Formula; Case; Functional; Remark; Smallest-magnitude principal value of the ²⁹Si hyperfine tensor [MHz]; ²⁹Si A-tensor principal component of second-largest magnitude [MHz]; ²⁹Si A-tensor eigenvalue of greatest magnitude [MHz]
4H-SiC; Au-for-Si substitution, 4H polytype, charge -2, spin 1/2, on the hexagonal site of Si, about Cs symmetry, nucleus: Si with 4 C at 1.80 to 1.90 Å, 3.12 Å from the atom with the most spin, mean of 2 alike; HSE; the isotropic part lacks core polarization; -9.00; -9.51; -11.5